First-principles data

C2/m β-Ga2O3 with 8.33% Ce-for-Ga substitution (3.2×10²¹ dopants per cm³), periodic neutral impurity centers, 6 O in the first coordination shell, pristine r2SCAN lattice vectors, non-SOC calculation; TASK on r²SCAN geometries (remark: not checked against measurements; dopant states pin the Fermi level, so the carrier count is an estimate; the valence band edge is ill-defined); mean energy of the minority-spin Ce f level in the conduction band (above the valence band edge) 6.62 eV; bottom of the minority-spin Ce f level in the conduction band (above the valence band edge) 6.25 eV; top of the minority-spin Ce f level in the conduction band (above the valence band edge) 7.54 eV; filling of the minority-spin Ce f level in the conduction band 0.0 %; share on Ce of the minority-spin Ce f level in the conduction band 89 %
the reaction Ta(N(CH3)2)3N* → Ta(N(CH3)2)3* + N* on N-terminated ε-TaN(10-11); RPBE//rev-vdW-DF2 (remark: this method puts whole depositions too far uphill); reaction energy with each species adsorbed separately 0.79 eV
InGaZnO4 in P2/m, Sn on In's site next to a vacancy of O, with its cations ordered, on the In site with 6 O neighbours at a mean 2.19 Å and the O site with 1 Ga + 3 In neighbours at a mean 2.15 Å, net spin 0 μB at charge +3 and 1 μB at charge +2, in a metastable form at charge +2; HISS (remark: one charge is never the lowest (negative U); the pair isn't bound at some charges; this method missed its lab check); E(3+/2+) - E_VBM 3.17 eV; E_CBM - E(3+/2+) 0.87 eV
gas-phase reaction Hf(CH3O)3Cp + Si(NH2)4 → Hf(CH3O)2(NH2)Cp + Si(NH2)3(OCH3), second reactant: a molecular model of an amino group; surface modeled: silicon nitride; ωB97X-D3(BJ) (remark: another of the model's groups binds in the highest saddle, which may lie too low); molar entropy of the transition structure for elementary step 1 of 2 on the singlet PES relative to the separated reactants (298 K, 1 bar) -243.6 J/(mol K); vibrational zero-point term in H(TS) − H(separated reactants) for elementary step 1 of 2 along the singlet route 15.5 kJ mol⁻¹
clean Si(001)-2x1, rebonded SB-stepped, reaction SiH2(g) → SiH2* (addition to dangling bonds; the Si atom bridges the two sites) at two neighbouring rebonded atoms at a step's foot (bare Si and bare Si), periodic surface cell, 4.73 nm²; HSE06-D3(BJ)//r²SCAN+rVV10 (remark: not checked against measurements; a structure isn't fully relaxed; the steps were kept buckled, though a level form with spins is lower in some methods); energy change on going from the separated reactants to the product -4.00 eV
Rh/1T-PtSe2 monolayer (single adatom), not reacted with the substrate; HSE06+D3(BJ)//r²SCAN+rVV10 (remark: the same calculation in r2SCAN+rVV10 missed its lab check); Eb = E_slab + E_atom − E_slab+atom 2.54 eV
amorphous 3:1:2 indium-gallium-zinc oxide, In atom (neighbours O at 2.14, 2.16, 2.18, 2.19, 2.27 and 2.28 Å; nearest metal Zn at 3.24 Å; 4.91 Å from the defect) at an O vacancy (charge +1; the missing O was bonded to 3 In; nearest metals In at 2.1 Å, In at 2.3 Å, In at 3.0 Å, Zn at 3.4 Å and Zn at 3.4 Å); HSE06 on r²SCAN geometries (remark: not checked against measurements; a learned potential made the glass; it may ionize in a larger cell; this method's Ga and In couplings were 30 to 70% too small in two measured radicals; the isotropic part lacks core polarization; this form is never the stable one in HSE06); isotropic hyperfine interaction with the indium-115 nucleus 96.0 MHz; smallest-magnitude principal value of the ¹¹⁵In hyperfine tensor 94.0 MHz; second-strongest principal hyperfine coupling to the indium-115 nucleus 95.0 MHz; ¹¹⁵In A-tensor principal value (largest by absolute value) 100 MHz
reaction Al(hfac)(CH3)2* → Al(hfac)(CH3)* + CH3* on Ru(0001), hfac: hexafluoroacetylacetonate; harmonic transition-state theory on optB88-vdW//rev-vdW-DF2 (remark: the same calculation in rev-vdW-DF2 missed its lab check on barriers); log10(kf/s⁻¹) at 200 °C 11.7; log10(kf/s⁻¹) at 300 °C 11.9; log10(kf/s⁻¹) at 400 °C 12.1; log10 of the site-normalized backward rate constant in s⁻¹ at unit coverages, 300 °C 4.8; common logarithm of the reaction probability per molecule striking the surface from the gas at 300 °C 0.0